Calculations on monoclinic Ho1 O4 Ta1 [No. 15] with HSE (remark: 4f moments left out) yield a net magnetic moment μ of 0.0 μB per atom. Calculations on the (102) face of monoclinic Ca2 O8 Si3 [No. 14] with r²SCAN yield an ionization potential (IP) of 4.9 eV. With r²SCAN, we obtain for the (100) face of monoclinic Ir1 O6 Y2 [No. 14] a γ_surf of 0.9 J m⁻². With r2SCAN+D4, we obtain for trigonal Ga1 I1 Y1 [No. 164] a net magnetic moment μ of 0.0 μB per atom. Calculations on CoRu3 [P-6m2] with r²SCAN yield a modulus of rigidity (G) of 161 GPa and a Young's modulus of 408 GPa. Calculations on the (113) surface of Ti2Al5Ge [P-4m2] with r²SCAN yield an electron work function of 4.2 eV. With r2SCAN+rVV10, we obtain for the (100) face of tetragonal Bi3 O1 Sr5 [No. 140] an ionization potential (IP) of 2.7 eV. With r²SCAN, we obtain for the neutral copper vacancy in tetragonal Cu1 K1 Se2 [No. 127] (copper chemical potential at its upper limit) a formation energy E_f of 0.9 eV. Calculations on the (3-10) face of triclinic N5 Ti4 [No. 2] with r²SCAN yield a γ_surf of 1.3 J m⁻². Calculations on Mo2MnC2 [Cmcm] with r²SCAN yield a modulus of rigidity (G) of 129 GPa and a Young's modulus of 334 GPa. Calculations on the neutral nitrogen vacancy in orthorhombic ZnGeN2 [No. 33] (nitrogen chemical potential at its upper limit) with r²SCAN yield a formation energy E_f of 3.2 eV. With r²SCAN, we obtain for hexagonal C2 In1 S2 Ta3 [No. 194] an average volume per atom of 16 Å³ per atom. Calculations on the (0001) face of trigonal B37 N35 [No. 156] with r²SCAN yield a γ_surf of 0.1 J m⁻². With r2SCAN+rVV10, we obtain for the (01-16) face of trigonal Ca5 Cd2 S6 Se3 Sr2 [No. 164] a γ_surf of 0.6 J m⁻². With r²SCAN, we obtain for La7TbBi7IO32 [P1] (remark: 4f moments left out) a net magnetic moment μ of 0.0 μB per atom. Calculations on MgSeO3 [C2/c] with HSE yield a theoretical energy band gap of 5.6 eV.